First-principles data

* 1T-SnSe2 in P-3m1, No. 164: r2SCAN+rVV10 lattice constant a 3.826 Å, lattice constant c 6.233 Å, density 5.816 g/cm³, mean distance to the nearest neighbour 2.713 Å, mean distance from Sn to its 6 nearest neighbours 2.713 Å [experiment: a = 3.799 Å (CdI2 type (C6)), density 6.01 g/cm³ (trigonal)]
* Ba2LaRuO6 in R-3, No. 148: hybrid DFT (HSE06) (remark: not the ground state) lattice constant a 6.061 Å, lattice constant c 14.64 Å
* Rb3NiO2 in P42/mnm, No. 136, Rh_Ni center, substitution level 1/4: hybrid DFT (HSE06) lattice constant a 6.331 Å, lattice constant c 7.452 Å, mean distance from the doped site to its 2 nearest neighbours 1.866 Å, change in volume per atom 1.808 %
* Y2CoIn8 in Cmmm, No. 65: DFT (r2SCAN) lattice constant a 6.444 Å, lattice constant b 6.475 Å, lattice constant c 12.08 Å
* A15 Nb3Au, Rh_Au center, substitution level 1/8: DFT (r2SCAN) lattice constant a 5.209 Å, mean distance from the doped site to its 12 nearest neighbours 2.881 Å, change in volume per atom -0.468 %
* MgZn3SSe3 in P3m1, No. 156: hybrid DFT (HSE06) lattice constant a 4.019 Å, lattice constant c 13.22 Å, density 4.394 g/cm³, mean distance to the nearest neighbour 2.438 Å, shortest distance between two atoms 2.351 Å
* RhCoCu2Al6 in P3m1, No. 156, Fe_Al center (next to 6 Al, 1 Co, 1 Cu and 3 Rh), substitution level 1/18: DFT (PBEsol) lattice constant a 4.066 Å, lattice constant c 10.01 Å, mean distance from the doped site to its 11 nearest neighbours 2.701 Å, change in volume per atom -0.425 %
* Ag5Cu2 in R-3m, No. 166, Pd_Ag center (site 1 of 3), substitution level 1/20: DFT (r2SCAN) lattice constant a 2.834 Å, lattice constant c 47.22 Å, mean distance from the doped site to its 12 nearest neighbours 2.858 Å, change in volume per atom -0.667 %
* K2CdCl4 in C2/m, No. 12: hybrid DFT (HSE06) lattice constant a 13.65 Å, lattice constant b 4.058 Å, lattice constant c 8.274 Å, density 2.769 g/cm³, mean distance to the nearest neighbour 2.778 Å, β of the conventional cell 119.6 °
* Bi2STeI2 in Pm: HSE06+D3 lattice constant a 6.978 Å, lattice constant b 4.259 Å, lattice constant c 7.576 Å, density 6.132 g/cm³, mean distance to the nearest neighbour 2.921 Å, β of the conventional cell 90.89 °
* Si3As4 in P-43m, No. 215, Sn_As center, substitution level 1/16: DFT (r2SCAN) lattice constant a 5.360 Å, mean distance from the doped site to its 3 nearest neighbours 2.606 Å, change in volume per atom 1.843 %
* cubic perovskite SrFeO3, Ga_Fe center, substitution level 1/7: DFT (r2SCAN) lattice constant a 3.830 Å, mean distance from the doped site to its 6 nearest neighbours 1.968 Å, change in volume per atom 0.222 %
* In4Ga4As5Sb3 in Amm2, No. 38, Ge_Sb center (site 2 of 2), substitution level 1/6: DFT (r2SCAN) lattice constant a 4.216 Å, lattice constant b 8.518 Å, lattice constant c 24.44 Å, mean distance from the doped site to its 4 nearest neighbours 2.529 Å, change in volume per atom -1.604 %
* TiNb2V in F-43m, No. 216: DFT (r2SCAN) (remark: doubtful: a missing or small moment may come from starting with too little spin, or none) lattice constant a 6.428 Å, density 7.119 g/cm³, mean distance to the nearest neighbour 2.783 Å, shortest distance between two atoms 2.783 Å
* CsPbCl2Br in Cmmm, No. 65, Au_Pb center, substitution level 1/6: DFT (r2SCAN) lattice constant a 10.82 Å, lattice constant b 10.86 Å, lattice constant c 6.082 Å, mean distance from the doped site to its 6 nearest neighbours 2.722 Å, change in volume per atom -3.075 %
* Pt7Cu in Fm-3m, Sc substituting for Cu, 1 in 4: DFT (r2SCAN) lattice constant a 7.833 Å, mean distance from the doped site to its 12 nearest neighbours 2.794 Å, change in volume per atom 1.080 %
* La2AgZn4Ge3 in C222, No. 21: DFT (r2SCAN) lattice constant a 6.111 Å, lattice constant b 6.119 Å, lattice constant c 10.56 Å
* TaV2Ga in P4/mmm, No. 123, Sn_Ga center, doped with 12.5% tin: DFT (r2SCAN) lattice constant a 3.217 Å, lattice constant c 5.778 Å, mean distance from the doped site to its 14 nearest neighbours 2.892 Å, change in volume per atom 1.416 %
* Sb2STe2 in R3m, No. 160, Bi_Te center (6-fold site), +1.2% equibiaxial strain parallel to (0001), Bi doping level 25%: rev-vdW-DF2 lattice constant a 4.234 Å, lattice constant c 28.66 Å, mean distance from the doped site to its 6 nearest neighbours 3.206 Å, change in volume per atom -0.191 %
* Hf3S5Te in P3m1, No. 156, Cl_S center (site 3 of 5), substitution level 1/20: r2SCAN+D3(BJ) lattice constant a 3.671 Å, lattice constant c 18.20 Å, mean distance from the doped site to its 3 nearest neighbours 2.674 Å, change in volume per atom -0.168 %
* LaHf2Ir2 in I4/mmm, No. 139, Pt_Ir center, doped with 5.56% platinum: DFT (r2SCAN) lattice constant a 4.512 Å, lattice constant c 11.03 Å, mean distance from the doped site to its 5 nearest neighbours 2.694 Å, change in volume per atom 0.142 %
* Ga2SiTe in I-42d, No. 122, P_Si center, substitution level 1/8: DFT (r2SCAN) lattice constant a 5.938 Å, lattice constant c 11.68 Å, mean distance from the doped site to its 4 nearest neighbours 2.393 Å, change in volume per atom -0.253 %
* Ta2RuCo5 in Cmmm, No. 65: DFT (r2SCAN) lattice constant a 7.305 Å, lattice constant b 7.324 Å, lattice constant c 3.646 Å, density 12.90 g/cm³, mean distance to the nearest neighbour 2.556 Å, mean distance from Co to its 12 nearest neighbours 2.580 Å
* Nb5V2CN6 in P3m1, No. 156, P_N center (site 2 of 6), doped with 5.56% phosphorus: DFT (r2SCAN) lattice constant a 2.940 Å, lattice constant c 19.76 Å, mean distance from the doped site to its 6 nearest neighbours 2.330 Å, change in volume per atom 2.299 %